First-principles data

crystal	symmetry	functional	result
Rb2CdGeTe4	I-42m, No. 121	r²SCAN	isotropic shear modulus μ (Hill approximation) 9.63 GPa; VRH-averaged elastic modulus E 24.50 GPa; single-crystal elastic constant C11 29.66 GPa; single-crystal elastic constant C12 10.97 GPa; single-crystal elastic constant C13 8.07 GPa
SrSb4	P21/c	r²SCAN	isotropic shear modulus μ (Hill approximation) 9.18 GPa; VRH-averaged elastic modulus E 24.72 GPa; Poisson's ratio ν_H in the Hill approximation 0.346; longitudinal sound speed in the polycrystalline material 2.862 km/s; speed of sound (shear waves, polycrystal) 1.387 km/s
V2RhPt	P4/mmm, No. 123	PET-OMat-S (machine-learned potential)	isotropic shear modulus μ (Hill approximation) 113.0 GPa; VRH-averaged elastic modulus E 290.3 GPa; single-crystal elastic constant C11 438.9 GPa; single-crystal elastic constant C12 71.75 GPa; single-crystal elastic constant C13 162.4 GPa; single-crystal elastic constant C33 349.8 GPa
ordered Cs2Mg0.5Cd0.5Ge	C2/m, No. 12	PBEsol	isotropic shear modulus μ (Hill approximation) 5.75 GPa; VRH-averaged elastic modulus E 15.06 GPa; Poisson's ratio ν_H in the Hill approximation 0.310; longitudinal sound speed in the polycrystalline material 2.221 km/s; speed of sound (shear waves, polycrystal) 1.165 km/s
SrNiBr6	R-3, No. 148	PBEsol	isotropic shear modulus μ (Hill approximation) 4.94 GPa; VRH-averaged elastic modulus E 14.04 GPa; single-crystal elastic constant C11 41.25 GPa; single-crystal elastic constant C12 24.78 GPa; single-crystal elastic constant C13 23.06 GPa
MgIr2O6	P42/mnm, No. 136	MACE-MPA-0 (machine-learned potential)	isotropic shear modulus μ (Hill approximation) 65.63 GPa; VRH-averaged elastic modulus E 176.2 GPa; single-crystal elastic constant C11 210.6 GPa; single-crystal elastic constant C12 174.1 GPa; single-crystal elastic constant C13 142.3 GPa; single-crystal elastic constant C33 365.2 GPa
VMoB2	Amm2	SevenNet-0 (machine-learned potential)	isotropic shear modulus μ (Hill approximation) 74.26 GPa; VRH-averaged elastic modulus E 202.1 GPa; Poisson's ratio ν_H in the Hill approximation 0.361; longitudinal sound speed in the polycrystalline material 6.913 km/s; speed of sound (shear waves, polycrystal) 3.226 km/s; elastic Debye temperature θ_D 505.3 K
CaCu2Al	R-3m, No. 166	MACE-MPA-0 (machine-learned potential)	isotropic shear modulus μ (Hill approximation) 30.87 GPa; VRH-averaged elastic modulus E 76.44 GPa; single-crystal elastic constant C11 139.9 GPa; single-crystal elastic constant C12 47.65 GPa; single-crystal elastic constant C13 11.45 GPa; single-crystal elastic constant C33 63.83 GPa
HgInAsSe	R3m, No. 160	PBEsol	isotropic shear modulus μ (Hill approximation) 20.16 GPa; VRH-averaged elastic modulus E 53.67 GPa; single-crystal elastic constant C11 83.29 GPa; single-crystal elastic constant C12 37.19 GPa; single-crystal elastic constant C13 35.15 GPa; single-crystal elastic constant C33 95.20 GPa
W3CrB4	Imm2, No. 44	MACE-MPA-0 (machine-learned potential)	isotropic shear modulus μ (Hill approximation) 201.6 GPa; VRH-averaged elastic modulus E 505.1 GPa; Poisson's ratio ν_H in the Hill approximation 0.253; longitudinal sound speed in the polycrystalline material 6.725 km/s; speed of sound (shear waves, polycrystal) 3.868 km/s; elastic Debye temperature θ_D 594.3 K
NiAg6	I4/mmm, No. 139	MACE-MPA-0 (machine-learned potential)	isotropic shear modulus μ (Hill approximation) 29.51 GPa; VRH-averaged elastic modulus E 79.70 GPa; Poisson's ratio ν_H in the Hill approximation 0.350; longitudinal sound speed in the polycrystalline material 3.606 km/s; speed of sound (shear waves, polycrystal) 1.730 km/s; elastic Debye temperature θ_D 225.3 K
Hf4Fe3Co	Pmmm, No. 47	SevenNet-l3i5 (machine-learned potential)	isotropic shear modulus μ (Hill approximation) 37.36 GPa; VRH-averaged elastic modulus E 104.5 GPa; Poisson's ratio ν_H in the Hill approximation 0.399; longitudinal sound speed in the polycrystalline material 4.205 km/s; speed of sound (shear waves, polycrystal) 1.721 km/s; elastic Debye temperature θ_D 232.7 K